Simulation summary

Pb and S on each other's sites in PbS2 in I4/mcm (charge: 0) was studied in r2SCAN (remark: ends as another defect, in which an exchanged atom lies far from the site that it was given), where its energy to exchange two nearby atoms equals 1.66 eV.
Within r²SCAN+rVV10, a pair of Cd_Zn and Zn_Cd antisite defects in Cd3ZnSe4 in P-43m (charge: 0) is found to have an energy to exchange two nearby atoms of -0.01 eV.
Within r2SCAN, a pair of Ca_Sb and Sb_Ca antisite defects in Ca3SbO6 in R-3 (charge: 0) is found to have an energy to exchange two nearby atoms of 1.87 eV.
Within r2SCAN, a pair of Bi_La and La_Bi antisite defects in LaBiO4 in P2_1/c (charge: 0) is found to have an energy to exchange two nearby atoms of 2.11 eV.
Within r2SCAN, a pair of Fe_Ga and Ga_Fe antisite defects in α-Fe6Ga5 (charge: 0) is found to have an energy to exchange two nearby atoms of 0.51 eV.
Within r2SCAN, Pd and Sc on each other's sites in Heusler ScPd2Sn in Fm-3m (charge: 0) is found to have an energy to exchange two nearby atoms of 1.84 eV.
Within r2SCAN, a pair of Co_Ga and Ga_Co antisite defects in Co3GaC in Pm-3m (charge: 0) is found to have an energy to exchange two nearby atoms of 2.60 eV.
A pair of Co_Si and Si_Co antisite defects in ZrCo2Si2 in I4/mmm (charge: 0) was studied in r2SCAN, where its energy to exchange two nearby atoms equals 2.77 eV.
Within r2SCAN, a pair of Ni_Si and Si_Ni antisite defects in LaNiSi in I4_1md (charge: 0) is found to have an energy to exchange two nearby atoms of 0.76 eV.
Within r2SCAN, O and P on each other's sites in PtP2O7 in P21/c (charge: 0) (remark: ends as another defect, in which an exchanged atom lies far from the site that it was given) is found to have an energy to exchange two nearby atoms of 9.38 eV.
A pair of Ca_Si and Si_Ca antisite defects in Ca3SiO in Imma (charge: 0) was studied in r2SCAN, where its energy to exchange two nearby atoms equals 7.49 eV.
A pair of Er_Si and Si_Er antisite defects in erbium pyrosilicate (Er2Si2O7) in C2/m (charge: 0) was studied in r2SCAN, where its energy to exchange two nearby atoms equals 4.34 eV.